* TaRh3Al2 in P4/mmm: r2SCAN (remark: metallic, and in good metals electrons carry most of the heat) κ_e (Wiedemann–Franz, 300 K) 87 W/m-K, Pugh's ratio B/G 1.87, v_l 6.08 km/s, speed of sound (transverse waves) 3.40 km/s, average sound velocity 3.78 km/s, Debye temperature 467 K, minimum lattice thermal conductivity κ_min 1.2 W/m-K
* SrCaSi3 (strontium calcium silicide) in Cmcm: r2SCAN bare Drude plasma energy 3.46 eV, minimum Drude plasma frequency over polarization directions 1.92 eV, lowest volume plasmon energy E_p 13.44 eV, LSPR quality factor −ε′/ε″ (λ = 633 nm) 0.09, opaque-surface solar absorptance α_sol 51 %, fraction of daylight transmitted by a 10-nm-thick film 62 %